Formula & Space group & Case & Theory & Volume [Å³/atom] \\
\hline
TaRe & Cmmm & +1% uniaxial strain along [010] & PBE & 16.4 \\
HfMoN$_{4}$Sr$_{2}$ & C2/m & - & PBEsol & 13.1 \\
KTiZr2O6 & Amm2 & - & SevenNet-0 (machine-learned potential) & 14.5 \\
As$_{3}$Ga$_{7}$P$_{4}$ & Cm & - & PBEsol & 21.1 \\